Simulation summary

Within r2SCAN molecular dynamics, the recoil ejection of S from the surface of initially clean Mo(100) with 1.3 S atoms added per nm² (outermost S atom with 5 S-Mo bonds to the surface, recoil along the outward surface normal, 0.79 nm² cell, 0 K) (remark: this method missed its lab check on differences between elements' cohesive energies; r2SCAN probably overstates the slab's magnetism) is found to have a threshold recoil energy of 7.18 eV and a ratio of the threshold recoil energy to the frozen-atom removal energy of 1.03.
Interstitial Ti in BN in F-43m (neutral) was studied in HSE06 (remark: from a small supercell, whose images affect the defect strongly), where its distance from Ti to B (the 3 nearest B) equals 1.88 Å, its stretching force constant between Ti and B (the 3 nearest B) equals 21.0 eV/Å², its distance from Ti to B (the 4th nearest B) equals 1.89 Å, its stretching force constant between Ti and B (the 4th nearest B) equals 27.1 eV/Å², its distance from Ti to N (the 3 nearest N) equals 1.91 Å and its stretching force constant between Ti and N (the 3 nearest N) equals 17.8 eV/Å².
Within harmonic transition-state theory on RPBE//rev-vdW-DF2, the loss of one H atom from adsorbed CH3OH to the Ru(10-15) surface, leaving CH2OH* and H*, at a CO precoverage of 8.9 per nm² (lateral cell area: 1.35 nm²) (remark: the barrier may be too high, as the path starts above the reactants' lowest state; the layer rearranges into a higher form than its reference, and a lower one may exist; the search may have missed a lower arrangement of the layer; the reactant is unbound in this method, so this means little) is found to have a log10 of the forward rate constant in s⁻¹ (200 °C) of 4.0, a log10 of the forward rate constant in s⁻¹ (300 °C) of 5.5 and a log10 of the forward rate constant in s⁻¹ (400 °C) of 6.6.
Within collision-limit rate theory on r2SCAN-D4//ωB97X-D3(BJ), the gas-phase ligand-exchange reaction Ga(C2H5)(CH3)2 + Al(CH3)3 → Ga(CH3)3 + Al(C2H5)(CH3)2 (remark: not checked against measurements; no saddle was found, and the real rate may be far lower) is found to have a log10 of an upper bound on the rate constant in cm³ molecule⁻¹ s⁻¹ (100 °C, high-pressure limit) of -10.2, a log10 of an upper bound on the rate constant in cm³ molecule⁻¹ s⁻¹ (200 °C, high-pressure limit) of -10.0, a log10 of an upper bound on the rate constant in cm³ molecule⁻¹ s⁻¹ (300 °C, high-pressure limit) of -9.9 and a log10 of an upper bound on the rate constant in cm³ molecule⁻¹ s⁻¹ (400 °C, high-pressure limit) of -9.9.
Within r2SCAN+rVV10, a V_O–2F complex near the a-Al2O3/monolayer WSe2 interface (in the amorphous Al2O3, 1.7 Å away from interface 1) (remark: one site in one model; not checked against measurements) is found to have a passivation reaction energy (negative if exothermic) exchanging atoms with F2 molecules (Fermi level at mid-gap of monolayer WSe2) of -10.19 eV and a passivation reaction energy (negative if exothermic) from 2 HF, releasing H2 (Fermi level at mid-gap of monolayer WSe2) of -4.56 eV.
An O monovacancy neighboring the H interstitial (V(O)–H(i)) in hafnon (HfSiO4) (in the q = -1 charge state) was studied in r2SCAN (remark: such values missed their lab check), where its initial-state O 1s binding-energy shift from the perfect crystal (one atom 4.1 Å from the defect's centre) equals -0.68 eV.
The reaction Si-CH3 + H2S → Si-SH + CH4 of one molecule with one Si-CH3 bond in organosilicate glass (SiCOH) with CH3/Si = 1 (Si22C22O33H66 model) (one site picked for a low-lying TS, d(Si–C) = 1.85 Å, attacked Si bound to 2 O + 2 C, leaving C to 3 H + 1 Si, ∠Si–C–X = 111°, 111°, 113°) was studied in rev-vdW-DF2 on r2SCAN+rVV10 geometries (remark: not checked against measurements; the glass is a bond-switching model), where its energy of the molecule beside the bond before it reacts (relative to the free gas and the empty glass) equals -0.34 eV.
Cu incorporated on the Zn sublattice neighboring Si incorporated on the Zn sublattice (Cu(Zn)–Si(Zn)) in ZnO (+2 charge state, S = 1/2, symmetry close to C1) was studied in PBEsol on HSE06 geometries, where its net spin on all the Cu atoms equals 0.55 electrons, its net spin on all the O atoms equals 0.39 electrons, its net spin on all the Si atoms equals 0.00 electrons and its net spin on all the Zn atoms equals 0.06 electrons.
Within LAK on r2SCAN geometries, GaN (P63mc) at a doping level of 2.7×10²¹ cm⁻³ (6.25% substitution of N by Bi) (periodically doped with neutral impurities, r2SCAN cell parameters from before doping, excluding SOC) (remark: not checked against measurements; the doped cell is a semimetal) is found to have a shift on doping of the lowest level into which the valence band edge splits of -0.682 eV, a spectral weight of the lowest level into which the valence band edge splits of 9 %, a shift on doping of the second-lowest level into which the valence band edge splits of -0.194 eV, a spectral weight of the second-lowest level into which the valence band edge splits of 64 %, a shift on doping of the third-lowest level into which the valence band edge splits of 2.598 eV and a spectral weight of the third-lowest level into which the valence band edge splits of 15 %.
An ordered monolayer of the aminosilane C12H29NSi (O-H* + R-SiMe2(NMe2) → O-SiMe2R* + HNMe2, R = octyl) on hydroxylated α-Al2O3(1-102), with 4.1 terminal OH and 4.1 bridging OH per nm² (2.74 molecules per nm², 2 per cell) was studied in rev-vdW-DF2 (remark: this kind of calculation missed its lab check; such tilts were far too large), where its mean tilt of the tails from the surface normal equals 46 degrees.
Within HSE06-D3(BJ), the band of the O-H stretch of weakly hydrogen-bonded OH bonded to Si (the 3rd highest in wavenumber of 3 such; one mode per cell) at the reacting site after the step O-H* + HfI4 → O-HfI3* + HI on SiO2(101) (α-cristobalite, 4.9 single silanols/nm²) (A_cell = 1.6 nm²) (remark: the product may have lower forms) is found to have a mean length of the stretching bonds of 0.966 Å.
The band of the bend of OH bonded to Mo (mixed with the torsion of OH bonded to Mo; one mode per cell) at the reacting site after the step O-MoO2Cl* + H2O → O-MoO2(OH)* + HCl (earlier: MoO2Cl2 binds at O-H and loses Cl as HCl) on amorphous InGaZnO4 with 6.9 OH/nm² (A_cell = 1.2 nm²) was studied in PBEsol (remark: not checked against measurements; one small patch, and a learned potential made the glass; the product may have lower forms), where its infrared intensity (per cell, field normal to the surface) equals 0.9 km/mol.